Within vdW-DF2, Si(nPr)Cl3 adsorbed on W(110), with half a layer of O in threefold hollows (2×1) (undissociated, 0.88 molecules/nm²) (remark: not checked against measurements; at best metastable, as a reacted form is lower in r2SCAN+rVV10) is found to have an adsorption energy, negative when adsorption is favourable of -0.63 eV.
Within PBEsol ΔSCF on r2SCAN+rVV10 geometries, an F atom (in F4S, which has no bond to the surface; bonded to S; F-S 1.56 Å; one of 2 alike) of reacted SF6 (split into F4S (with no bond to the surface) and 2 × F (on Si)) on Si0.5Ge0.5(100)-(2×1) with the dangling bond of every dimer atom saturated by one H (surface coverage 0.82 nm⁻²) (remark: not checked against measurements; one random arrangement of the alloy; other products may be lower; less sure, as electrons probably drifted into a level that the hole pulls down; a charge-transfer final state, so the main line may lie higher) is found to have a F 1s binding energy shift relative to F bonded to S in gas-phase SF6 of -2.27 eV.
wurtzite AlN co-doped with Ga (12.5% of cation sites) and Y (12.5% of cation sites) (fully relaxed Al36Ga6Y6N48 supercell, one special quasi-random structure) was studied in r2SCAN+rVV10 (remark: not checked against measurements), where its lattice parameter a equals 3.201 Å and its unit-cell dimension along the c axis equals 5.088 Å.
Si-Si bond oxidation by peracetic acid in water (Si cluster model Si(SiH3)(OH)2-SiH3) (explicit solvation by 3 extra waters, 1 molar etchant, oxidation in more than one elementary step) was studied in B3LYP-D4/C-PCM (remark: this method missed its lab check), where its rise in G at 25 °C evaluated between the same two points as the ωB97M-V barrier equals 57.7 kJ/mol.
the reaction Cu(acac)2* + O* → Cu(acac)* + CH3C(O)2CHC(CH3)O* on Cu(111) (acac: acetylacetonate) was studied in rev-vdW-DF2 (remark: the saddle is only one stage's, and another may be higher; DFT didn't follow the whole path), where its Cu-O bond length in the transition state (breaking bond) equals 2.85 Å, its C-O bond length in the transition state (forming bond) equals 1.44 Å, its magnitude of the imaginary vibrational wavenumber at the saddle point, slab kept rigid equals 39 1/cm, its net Bader charge on the adsorbate in the activated complex equals -1.72 e and its change in forward activation energy on including zero-point energy equals 0.00 eV.
Within PBE0-D3(BJ), gaseous CoCp(CO)(NCMe) (NCMe: acetonitrile) (remark: a ground state's spin is unsure) is found to have a molecular dipole moment of 5.37 D, an E(HOMO) of -4.78 eV, a theoretical HOMO-LUMO separation of 4.23 eV, a zero point energy of 369.0 kJ/mol, an absolute entropy at 298 K (standard state) of 455 J/(mol K) and an ω of the strongest IR band (harmonic) of 2069 1/cm.
Within rev-vdW-DF2 on r2SCAN+rVV10 geometries, W single atom + 2 V_Se2 (adjacent columns) in free-standing 1H-WSe2 monolayer (remark: not checked against measurements; leaving the opening costs more) is found to have a trans-sheet penetration energy barrier measured from the as-landed position of 1.11 eV.
Within scalar-relativistic MP2, a two-atom system of uncharged Be and Zr in free space (most stable electronic state found, E = 0 for the dissociated atoms) (remark: not checked against measurements) is found to have an interatomic potential at 0.8 Å of 86.90 eV, an interatomic potential at 0.9 Å of 54.70 eV, an interatomic potential at 1 Å of 34.20 eV, an interatomic potential at 1.1 Å of 21.41 eV, an interatomic potential at 1.2 Å of 13.57 eV and an interatomic potential at 1.3 Å of 8.818 eV.
The reaction Ni* + NbF5(g) → [1 Nb in Ni's place, with 3 F adsorbed]* + NiF2(g) at a top Ni atom (originally bonded to 5 O) on NiO(100) at zero adsorbate coverage (1.38 nm² surface cell) was studied in HSE06-D3(BJ)//r2SCAN+rVV10 (remark: not checked against measurements), where its conversion-step reaction energy (negative = exothermic) equals 0.95 eV.
Within HSE06 + one-dimensional multiphonon theory, interstitial C in β-gallium oxide (C2/m) (total magnetization (μB): 1 for q = -1, 0 for q = -2) (remark: depends on where the coupling is taken; such values missed their lab check badly, and real capture can be far faster) is found to have a direct NMP electron capture cross section, 300 K, charge state -1 of 1.3e-22 cm², a direct NMP electron capture cross section, 150 K, charge state -1 of 1.2e-23 cm², a direct NMP electron capture cross section, 450 K, charge state -1 of 5.1e-22 cm², an electron capture coefficient C_n at 300 K by direct multiphonon capture, initial charge state -1 of 3e-15 cm³/s and a thermal activation energy of σ_n near 300 K, electron capture at q = -1 of 0.09 eV.
the gas-phase reaction PH2(OEt) → PH2 + OEt was studied in r2SCAN-D4//PBE0-D3(BJ) (remark: not checked against measurements), where its BDE_298 equals 301.7 kJ/mol.
Within PBEsol, the band of the rock of CH2 bonded to C and Si (mixed with the rock of CH3 bonded to C; the higher in wavenumber of 2 such; one mode per cell) at the reacting site after the step N-H* + Si(nPr)Cl3 → N-Si(nPr)Cl2* + HCl on (0001) face of beta-Si3N4 carrying 6.0 NH2 sites and 6.0 NH sites per nm² (cell area 1.5 nm²) (remark: not checked against measurements; the product may have lower forms) is found to have an I_IR per cell (E ⊥ surface) of 1.2 km/mol.